Calculations on cleavage through a sheet of Co on Mo sites in the (001) plane of MoSi2 [I4/mmm] (C11b structure, 2.44 Co per nm² or 1 per 4 primitive cells of the plane, neutral cell, cut between atomic planes 1.33 Å apart, with Si outermost on both sides) with r2SCAN+rVV10 on r2SCAN geometries (remark: not checked against measurements) yield a change in relaxed cleavage energy per cobalt atom (energy of segregation from the crystal to the cleaved surface, negative means embrittlement) of -1.72 eV, a relative change in relaxed work of separation with respect to the pure crystal of -12.3 % and an energy per unit cross-sectional area to cleave into two relaxed surfaces of 4.80 J/m2.